Computed values

Compound  Case  Theory  Remark  Result
α-cristobalite SiO2(101) with a single-silanol surface concentration of 4.9 × 10¹⁴ cm⁻²  reaction O-H* + TiF4 → O-TiF3* + HF (first ligand exchange), slab area 1.63 nm² per cell  r2SCAN+rVV10  -  zero-point correction to the barrier height measured from the adsorbed reactants -0.07 eV; zero-point correction to E_TS − E(separated reactants) -0.03 eV; zero-point energy correction to the adsorption energy before reaction 0.05 eV; ZPE contribution to ΔE_rxn (separated products relative to separated reactants) -0.07 eV
H-terminated Si(001)-(2×1) under +3.0% in-plane strain  reaction SiH4(g) + H* → SiH3* + H2(g) (exchange with a surface group; the molecule's Si atom gives one of its own H atoms to the leaving group, and takes the surface's) at a surface Si atom, periodic surface cell, 2.51 nm²  r2SCAN+rVV10  -  ΔZPE‡ (transition state minus adsorbed state) -0.11 eV; zero-point vibrational contribution to the energy of the activated complex, relative to the separated reactants -0.07 eV; zero-point energy correction to the adsorption energy before reaction 0.04 eV; ZPE(separated products) − ZPE(separated reactants) -0.10 eV
Ge(100)-(2×1), with one H on each dimer atom  etch step (*Ge)2(*GeH)GeH + H2O(g) + H2O(g) → (*Ge)2(*GeH)Ge(OH) + H2(g) + H2O(g) (H2O replacing H, with a second H2O as the proton's relay), 1.28 nm² cell  r2SCAN+rVV10  -  ΔZPE‡ (relative to the adsorbed state) -0.11 eV; zero-point energy difference, transition state minus isolated reactants 0.01 eV; ΔE_ZPE (coadsorption of both molecules, before reaction) 0.12 eV; ΔE_ZPE (separated reactants → separated products) -0.15 eV
otherwise clean Si(001)-2×1, with its top three layers of Ge  reaction Cl* + H* → HCl(g) (recombinative desorption) at the two atoms of one dimer (Ge-Cl and Ge-H), periodic surface cell, 2.36 nm²  r2SCAN+rVV10  -  change in activation barrier due to zero-point energy -0.06 eV; difference in zero-point energy between the separated products and the reactant state (products minus reactant) -0.06 eV
bare a-InGaZnO4  etch step CF3I(g) → CF3 (on 1 O) + I (on 2 Zn) (CF3I breaking its C-I bond), supercell cross-section 1.16 nm²  r2SCAN+rVV10  one patch of a glass that a learned potential made  ΔZPE‡ (relative to the adsorbed state) -0.01 eV; zero-point energy difference, transition state minus isolated reactants 0.00 eV; ZPE correction to the reactant adsorption energy 0.01 eV; zero-point term in the energy of reaction, referenced to the separated reactants 0.06 eV
β-Si3N4(0001) surface with 6.0 NH2 and 6.0 NH groups per nm²  etch step (*N)SiF3 + HCOOH(g) → *NH + SiF3(OCHO)(g) (HCOOH breaking the last Si-N back bond; once the site has reacted with 2 HF), 1.50 nm^2 surface supercell  r2SCAN+rVV10  -  zero-point energy correction to the activation barrier, relative to the adsorbed state 0.01 eV; zero-point contribution to the energy of the transition state above the separated reactants 0.02 eV; zero-point correction to the adsorption energy before reaction 0.01 eV; ZPVE correction to ΔE_rxn (separated products relative to separated reactants) 0.01 eV